Calculated properties

rhombohedral Zr$_4$Y$_3$LaO$_{14}$ [#166]
functional: LAK
remark: doubtful: it includes the strain energy of another functional's geometry
excess enthalpy over a mechanical mixture of Fd$\bar{3}$m La$_2$Zr$_2$O$_7$ and Fd$\bar{3}$m Y$_2$Zr$_2$O$_7$: 3.754 meV/atom